Computed values

chalcopyrite CuAlSe<sub>2</sub> (I-42d) by DFT-PBEsol -> hole mass (harmonic mean over directions) 0.320 m_e
BaSrS6 (C2), 1 + 1 superlattice by DFT (r2SCAN) -> hole mass (harmonic mean over directions) 0.840 m_e
orthorhombic ScAlTe<sub>3</sub> (Pmm2), 2 + 2 superlattice by hybrid DFT (HSE06) -> hole mass (harmonic mean over directions) 0.704 m_e
trigonal AgAuAl<sub>2</sub>S<sub>4</sub> (P3m1), 3 + 3 superlattice by DFT (r2SCAN) (remark: doubtful) -> hole mass (harmonic mean over directions) 1.506 m_e
trigonal Ba<sub>2</sub>H<sub>2</sub>O<sub>2</sub>BrCl (P3m1), 2 + 2 superlattice by DFT (r2SCAN) (remark: doubtful) -> hole mass (harmonic mean over directions) 5.267 m_e
ferroelectric LiTaO<sub>3</sub> by vdW-DF3-opt2 (remark: doubtful) -> hole mass (harmonic mean over directions) 1.885 m_e
monoclinic Si<sub>2</sub>Ge<sub>2</sub>N<sub>4</sub>SO (Cm), 2 + 2 superlattice by DFT-PBEsol -> hole mass (harmonic mean over directions) 1.815 m_e
chalcopyrite AgInS2 (I-42d) by HLE17 -> hole mass (harmonic mean over directions) 0.593 m_e